Within DFT-r2SCAN, CaMgRh2O5 (P63/mmc) is found to have a calculated density of 5.79 g cm⁻³, a formation energy with respect to competing phases of 274 meV atom⁻¹ and a cohesive energy of the solid of 4.89 eV atom⁻¹.